Simulation summary

Cu4Te5S [Pmmn] / r²SCAN / plasma energy in r2SCAN: 2.88 eV / resistivity at 300 K of a square wire 8 nm wide in r2SCAN: 85.9 μΩ cm / phonon-limited resistivity at 77 K by Ziman's formula in r2SCAN: 22.50 μΩ cm / Drude lifetime of the electrons at 300 K: 5.74 fs / rise of the phonon-limited resistivity with temperature at 300 K in r2SCAN: 0.343 % per K / ratio of the highest to the lowest resistivity by direction in r2SCAN: 2.38
monoclinic Ag<sub>2</sub>TiO<sub>3</sub> (silver metatitanate) [C2/c] / HSE06 / calculated least direct gap: 2.57 eV